At the DFT-r2SCAN level, the (110) surface of CoCaO₂ (Cmcm, orthorhombic) shows a surface formation energy of 0.76 J m-2.
At the DFT-HSE06 level, SnCaBa (Pnma, orthorhombic) shows a computed minimum direct band gap of 0.68 eV and a computed energy gap including spin-orbit interaction of 0.56 eV.
According to DFT-r2SCAN, Eu₃LiO₄ (Pnma, orthorhombic) has an enthalpy of formation of -2.95 eV/atom.
At the r2SCAN+rVV10 level, ZnPo (F-43m) shows an enthalpy of formation of -0.27 eV/atom.
At the DFT-r2SCAN level, AlAg₃Mg (P2₁/c, monoclinic) shows an elastic shear modulus of 27 GPa and a Young's modulus E of 74 GPa.
According to r2SCAN+rVV10, the (210) surface of antiperovskite SnY₃C has a surface formation energy of 1.57 J m-2.
According to DFT-r2SCAN, Al₂MgSe₄ (R3̄m, rhombohedral) has an atomic volume of 24.7 Å³ per atom.
According to r2SCAN+rVV10, V₅Ge₃ (P6₃/mcm, hexagonal) has a degree of elongation of the equilibrium particle shape of 1, a flatness of the Wulff construction of 1.21, a mean surface energy of the equilibrium morphology of 2.194 J m-2, an E_f of a 5 nm nanoparticle of -0.161 eV/atom and a sphericity Ψ of the equilibrium particle shape of 0.97.